When NbOI3 [C2] is calculated with r2SCAN+rVV10 and r2SCAN, the strongest infrared line is 576 cm-1, the strongest infrared line's intensity is 3700 km/mol, the total infrared intensity is 4481 km/mol and the highest polar longitudinal frequency is 727 cm-1.
When Ca2MnSbO6 [P-1] is calculated with r2SCAN+U and HSE06, the strongest infrared line is 628 cm-1, the strongest infrared line's intensity is 1130 km/mol, the total infrared intensity is 8510 km/mol and the highest polar longitudinal frequency is 771 cm-1.
We ran r2SCAN meta-GGA on Ca2LaVN4 [Pmn21] and found that its strongest infrared line is 596 cm-1, its strongest infrared line's intensity is 3169 km/mol, its total infrared intensity is 10408 km/mol and its highest polar longitudinal frequency is 810 cm-1.
We ran r2SCAN meta-GGA on Ag2HgSiSe2S2 [Fmm2] and found that its strongest infrared line is 480 cm-1, its strongest infrared line's intensity is 825 km/mol, its total infrared intensity is 2398 km/mol and its highest polar longitudinal frequency is 511 cm-1.
We ran r2SCAN+rVV10 and r2SCAN on BaZnSn2F8 [P-1] and found that its strongest infrared line is 343 cm-1, its strongest infrared line's intensity is 442 km/mol, its total infrared intensity is 3756 km/mol and its highest polar longitudinal frequency is 477 cm-1.
When X2-Lu2SiO5 [C2/c] is calculated with r2SCAN meta-GGA, the strongest infrared line is 973 cm-1, the strongest infrared line's intensity is 870 km/mol, the total infrared intensity is 5989 km/mol and the highest polar longitudinal frequency is 1054 cm-1.
We ran r2SCAN and HSE06 on NaMnAs [P4/nmm] and found that its strongest infrared line is 210 cm-1, its strongest infrared line's intensity is 218 km/mol, its total infrared intensity is 442 km/mol and its highest polar longitudinal frequency is 251 cm-1.
We ran r2SCAN+U and HSE06 on Fe(BF4)F [C2/c] and found that its strongest infrared line is 1043 cm-1, its strongest infrared line's intensity is 745 km/mol, its total infrared intensity is 2753 km/mol and its highest polar longitudinal frequency is 1152 cm-1.
When lead-tin yellow type I (Pb2SnO4) [P42/mbc] is calculated with r2SCAN meta-GGA, the strongest infrared line is 411 cm-1, the strongest infrared line's intensity is 1517 km/mol, the total infrared intensity is 5464 km/mol and the highest polar longitudinal frequency is 602 cm-1.
When Mg2HfSnO6 [R3] is calculated with r2SCAN meta-GGA, the strongest infrared line is 422 cm-1, the strongest infrared line's intensity is 1950 km/mol, the total infrared intensity is 8102 km/mol and the highest polar longitudinal frequency is 741 cm-1.
When Y4O4Se3 [Amm2] is calculated with r2SCAN meta-GGA, the strongest infrared line is 362 cm-1, the strongest infrared line's intensity is 2412 km/mol, the total infrared intensity is 8403 km/mol and the highest polar longitudinal frequency is 553 cm-1.
When Zr2Pt2GaBi [I-42d] is calculated with r2SCAN meta-GGA, the strongest infrared line is 155 cm-1, the strongest infrared line's intensity is 223 km/mol, the total infrared intensity is 938 km/mol and the highest polar longitudinal frequency is 232 cm-1.
When Sn2OF5 [C2/m] is calculated with r2SCAN meta-GGA, the strongest infrared line is 604 cm-1, the strongest infrared line's intensity is 591 km/mol, the total infrared intensity is 2935 km/mol and the highest polar longitudinal frequency is 693 cm-1.
When paraelectric SbSI is calculated with r2SCAN+rVV10 and r2SCAN, the strongest infrared line is 30 cm-1, the strongest infrared line's intensity is 522 km/mol, the total infrared intensity is 1284 km/mol and the highest polar longitudinal frequency is 330 cm-1.
When Pd(NO3)2 [P21/c] is calculated with r2SCAN+rVV10 and r2SCAN, the strongest infrared line is 1190 cm-1, the strongest infrared line's intensity is 2820 km/mol, the total infrared intensity is 5882 km/mol and the highest polar longitudinal frequency is 1573 cm-1.
We ran r2SCAN+rVV10 and r2SCAN on Cs3BiO3 [P213] and found that its strongest infrared line is 521 cm-1, its strongest infrared line's intensity is 1148 km/mol, its total infrared intensity is 2566 km/mol and its highest polar longitudinal frequency is 607 cm-1.